Calculations on FeCoSi4 (R-3m) with r²SCAN yield a G of 58 GPa and a tensile modulus of 157 GPa.
Calculations on Ba2ZrPoO6 (Fm-3m) with r²SCAN yield a G of 78 GPa and a tensile modulus of 197 GPa.
With GGA-PBEsol, we obtain for TcRuSi (I4mm) a G of 153 GPa and a tensile modulus of 392 GPa.
Calculations on NaAuS (Ccc2) with GGA-PBEsol yield a G of 8 GPa and a tensile modulus of 22 GPa.
Calculations on Ca2(O2)F2 (C2/c) with r²SCAN+rVV10 yield a G of 44 GPa and a tensile modulus of 115 GPa.
With r²SCAN+rVV10, we obtain for ordered In0.25Ga0.75Se (Pnma) a G of 19 GPa and a tensile modulus of 47 GPa.
With r²SCAN, we obtain for Ho3MgBi5 (P63/mcm) a G of 9 GPa and a tensile modulus of 25 GPa.
With r²SCAN, we obtain for K4BeP2 (R-3m) a G of 8.8 GPa and a tensile modulus of 22.9 GPa.
In the lab, CdS (P63mc) shows a Young's modulus of 42 GPa. In the lab, CdS (hexagonal, P63mc) shows a shear modulus of 15 GPa (293 K, polycrystal average from single-crystal data). Calculations on zinc-blende CdS (F-43m) with r²SCAN yield a G of 17 GPa and a tensile modulus of 47 GPa.
With r²SCAN, we obtain for Ag3HgVO4 (R3m) a G of 18 GPa and a tensile modulus of 51 GPa.
Calculations on Ca2Sn3O8 (C2/m) with r²SCAN yield a G of 51 GPa and a tensile modulus of 135 GPa.
Calculations on NaYMg2Cd4Te8 (P-3m1) with r²SCAN+rVV10 yield a G of 14 GPa and a tensile modulus of 37 GPa.
Calculations on B22P3S4 (P-3m1) with r²SCAN yield a G of 50 GPa and a tensile modulus of 121 GPa.
With r²SCAN, we obtain for GeB2Te (I-42d) a G of 102 GPa and a tensile modulus of 232 GPa.
With r²SCAN+U, we obtain for TiOTe (P213) a G of 37 GPa and a tensile modulus of 101 GPa.
Calculations on CsInBi2Sb2 (Pnma) with r²SCAN yield a G of 12 GPa and a tensile modulus of 30 GPa.
Calculations on K3AgAl4O8 (P21/c) with r²SCAN+rVV10 yield a G of 44 GPa and a tensile modulus of 112 GPa.
Calculations on perovskite MnVO3 (Pnma) with r²SCAN+U yield a G of 97 GPa and a tensile modulus of 250 GPa.
Calculations on Cs2S2O5 (P21/m) with r²SCAN+rVV10 yield a G of 13 GPa and a tensile modulus of 33 GPa.
With r²SCAN, we obtain for AgPt3O6 (Cmmm) a G of 69 GPa and a tensile modulus of 186 GPa.
With r²SCAN, we obtain for NaCa3Gd4Ti3Ta4NbO28 (P1) a G of 63 GPa and a tensile modulus of 161 GPa.
Calculations on Re4Al3 (I4/mmm) with r²SCAN yield a G of 153 GPa and a tensile modulus of 382 GPa.
With r²SCAN, we obtain for Mg6GaGe2 (P-62m) a G of 29 GPa and a tensile modulus of 75 GPa.
With r²SCAN, we obtain for ordered Ge0.5Si0.5C (P3m1) a G of 180 GPa and a tensile modulus of 420 GPa.